Calculated properties

Compound; Case; Functional; Remark; ΔEB(Zr 3d5/2) relative to the substrate line [eV]
clean m-ZrO2(-111); "surface Zr atom (bonded to 6 O, and to N of the adsorbate; 1.3 Å below the adsorbate-free surface's top heavy atom; one of 2 alike) beside reacted SiMe3(NHSiMe3) (split into C3H9Si (on O) and C3H10NSi (on Zr)), adsorbate coverage of 0.75 per nm²"; PBEsol ΔSCF on r²SCAN+rVV10 geometries; "its lab check passed, but had no case like this; other products may be lower; less sure for a transition metal in a compound"; -0.06